crystal & symmetry & system & theory & result \\
\hline
Sc$_5$Sn$_3$ & I4/mcm & - & r2SCAN & ħω_p 1.97 eV; Fermi velocity v$_F$ (rms) 2.60 ×10⁵ m/s; product of electrical resistivity ρ and carrier mean free path λ 40.9 ×10⁻¹⁶ Ω m²; minimum plasma frequency 1.06 eV; highest plasma frequency ω$_p$ in any direction 3.07 eV; ρλ product along the best axis 19.8 ×10⁻¹⁶ Ω m² \\
ordered La$_2$Ga$_{0.5}$Al$_{0.5}$ & C2/m & - & r2SCAN & stiffness matrix element C$_{44}$ 25.5 GPa; stiffness matrix element C$_{55}$ 22.3 GPa; stiffness matrix element C$_{66}$ 27.3 GPa; stiffness matrix element C$_{15}$ -13.9 GPa; stiffness matrix element C$_{25}$ -4.8 GPa; stiffness matrix element C$_{35}$ 1.3 GPa \\
La$_3$PdPt$_2$In$_3$ & P-62m & - & r2SCAN & stiffness matrix element C$_{11}$ 123 GPa; stiffness matrix element C$_{12}$ 61.1 GPa; stiffness matrix element C$_{13}$ 78.3 GPa; stiffness matrix element C$_{33}$ 119 GPa; stiffness matrix element C$_{44}$ 44.2 GPa \\
Ca$_5$Rh$_2$Au$_2$ & Cmce & - & r2SCAN & R(450 nm) 47 %; R(550 nm) 47 %; R(633 nm) 52 %; R(650 nm) 52 % \\
LaCu$_3$Ni$_4$O$_{12}$ & Im-3 & - & r²SCAN+U & R(450 nm) 27 %; R(550 nm) 25 %; R(633 nm) 35 %; R(650 nm) 34 % \\
NdRh2B2C & I4/mmm & - & r2SCAN & average interband dielectric loss factor ε″ over the 800–2500 nm band 22 \\
NbAg$_4$Zn$_5$ & P4/mmm & - & r2SCAN & ħω_p 6.49 eV; Fermi velocity v$_F$ (rms) 9.26 ×10⁵ m/s; product of electrical resistivity ρ and carrier mean free path λ 11.4 ×10⁻¹⁶ Ω m²; minimum plasma frequency 5.56 eV; highest plasma frequency ω$_p$ in any direction 6.90 eV; ρλ product along the best axis 10.3 ×10⁻¹⁶ Ω m² \\
KOsCl6 & R-3 & - & r²SCAN+rVV10 & cell volume per atom 25 Å³ per atom \\
Y$_3$Mg$_3$Rh$_2$Ga & P-62m & - & r2SCAN & unscreened Drude ħω_p 3.45 eV; lowest bare plasma energy over all polarisations 2.81 eV; ħω of the lowest plasmon 13.02 eV; localized surface plasmon resonance quality factor −ε$_1$/ε$_2$ at 633 nm 0.21; absorptance averaged over the solar spectrum in the opaque limit 38 %; luminous transmittance T$_{lum}$ for a 10 nm thin film 22 % \\
Y$_4$NiSeS$_2$ & P2/m & - & r2SCAN & ħω_p 2.75 eV; Fermi velocity v$_F$ (rms) 3.51 ×10⁵ m/s; product of electrical resistivity ρ and carrier mean free path λ 24.4 ×10⁻¹⁶ Ω m²; minimum plasma frequency 2.51 eV; highest plasma frequency ω$_p$ in any direction 3.10 eV; ρλ product along the best axis 20.0 ×10⁻¹⁶ Ω m² \\
Fr$_2$Pd$_3$S$_4$ & Fmmm & - & r²SCAN+rVV10 shifted to the HSE06 gap & static index of refraction (electronic only) 2.50; high-frequency relative permittivity 6.27; refractive index at 589 nm 2.79; birefringence in the long-wavelength limit 0.061; birefringence at 589 nm 0.037; optical absorption edge at 1 μm⁻¹ (direct transitions only) 2.51 eV \\
Au4Ga3Sb3 & P3m1 & 121Sb Mössbauer spectrum & r2SCAN & site-averaged isomer shift δ$_{IS}$ (rel. to InSb) -2.91 mm/s \\
MnTi$_4$Se$_8$ & F-43m & - & r2SCAN & mean atoms-in-molecules (AIM) charge on Mn 1.15 e; mean atoms-in-molecules (AIM) charge on Ti 1.68 e; mean atoms-in-molecules (AIM) charge on Se -0.99 e \\
La$_4$Ru$_2$Ag & Cc & - & r2SCAN & first-neighbor distance r(La–Ru) 2.49 Å; first-neighbor distance r(Ru–Ag) 2.91 Å \\
Ca$_3$Au$_4$In & R-3m & - & r2SCAN & R(450 nm) 62 %; R(550 nm) 68 %; R(633 nm) 71 %; R(650 nm) 72 % \\
Fe$_5$NiAl$_6$ & Cmmm & - & r2SCAN & density of states at the Fermi energy 0.42 per eV per atom \\